{"compound": "tantalum disilicide (TaSi2)", "space_group": "P6_222, #180", "system": "Cd impurity, chemical potentials bounded by the elemental phases or spontaneous vacancy formation, competing compounds not considered", "method": "r²SCAN", "remark": "this method missed its lab check", "equilibrium activation energy for diffusion by the Si vacancy mechanism, relative to its most stable site (Ta-rich limit) [eV]": 2.11, "equilibrium activation energy for diffusion by the Si vacancy mechanism, relative to its most stable site (Si-rich limit) [eV]": 2.80}
{"compound": "zirconium disilicide (ZrSi2)", "space_group": "Cmcm, #63", "system": "Al impurity, chemical potentials bounded by the elemental phases or spontaneous vacancy formation, competing compounds not considered", "method": "r²SCAN", "remark": "this method missed its lab check", "equilibrium activation energy for diffusion by the Si vacancy mechanism, relative to its most stable site (Zr-rich limit) [eV]": 1.43, "equilibrium activation energy for diffusion by the Si vacancy mechanism, relative to its most stable site (Si-rich limit) [eV]": 2.22}
{"compound": "titanium disilicide (TiSi2)", "space_group": "Cmcm, #63", "system": "Bi impurity, chemical potentials bounded by the elemental phases or spontaneous vacancy formation, competing compounds not considered", "method": "r²SCAN", "remark": "this method missed its lab check", "equilibrium activation energy for diffusion by the Si vacancy mechanism, relative to its most stable site (Ti-rich limit) [eV]": 0.36, "equilibrium activation energy for diffusion by the Si vacancy mechanism, relative to its most stable site (Si-rich limit) [eV]": 1.07}
{"compound": "nickel disilicide (NiSi2)", "space_group": "Fm-3m, #225", "system": "K impurity, chemical potentials bounded by the elemental phases or spontaneous vacancy formation, competing compounds not considered", "method": "optB86b-vdW on r2SCAN geometries", "remark": "the same calculation in r2SCAN missed its lab check", "equilibrium activation energy for diffusion by the Si vacancy mechanism, relative to its most stable site (Ni-rich limit) [eV]": 0.44, "equilibrium activation energy for diffusion by the Si vacancy mechanism, relative to its most stable site (Si-rich limit) [eV]": 0.93}